At the HSE06 level, Ta4FeCu3 (P4/mmm) (remark: without LO-TO splitting) shows a highest zone-center phonon of 209 cm-1. According to PET-MAD-S 1.6 (machine-learned potential), monoclinic Ga3BNAs3 (Cm, No. 8) (remark: without LO-TO splitting) has a highest zone-center phonon of 771 cm-1. According to PET-MAD-S 1.6 (machine-learned potential), tetragonal AuGaCl4 (I-4, No. 82) (remark: doubtful: it relaxed to a cell whose proportions differ from the given one's by over 8%; without LO-TO splitting) has a highest zone-center phonon of 360 cm-1. According to PET-OMAD-S (machine-learned potential), monoclinic ordered Ga0.125Al0.875Sb0.25As0.75 (Pm, No. 6) (remark: without LO-TO splitting) has a highest zone-center phonon of 367 cm-1. At the PET-OMAD-S (machine-learned potential) level, orthorhombic ordered Mg0.25Zn0.75Se0.75Te0.25 (Imm2, No. 44) (remark: without LO-TO splitting) shows a highest zone-center phonon of 319 cm-1. At the BLYP level, CsLiOsO4 (I-4) (remark: without LO-TO splitting) shows a highest zone-center phonon of 843 cm-1. At the SevenNet-0 (machine-learned potential) level, monoclinic FeCo4Ni2Pd (Pm, No. 6) (remark: without LO-TO splitting) shows a highest zone-center phonon of 310 cm-1. At the HSE06 level, hexagonal TiMoPbC (P63mc, No. 186) (remark: without LO-TO splitting) shows a highest zone-center phonon of 675 cm-1.